Calculated properties

According to PBEsol ΔSCF on r2SCAN+rVV10 geometries, an S atom (in HHfI2S; bonded to H and Hf; accepting an H bond from O) of the adsorbed product of the step O-HfI3* + H2S → O-HfI2(SH)* + HI (earlier: HfI4 binds at O-H and loses I as HI) on (101) face of alpha-cristobalite SiO2 carrying 4.9 hydroxyls per square nanometre as single silanols (adsorbed at a surface density of 0.61 × 10¹⁴ per cm²) (remark: not checked against measurements; the product may have lower forms) has a sulfur 2p3/2 core-electron binding energy shift (ΔCEBE) from S bonded to 2 H in gaseous H2S of -2.28 eV.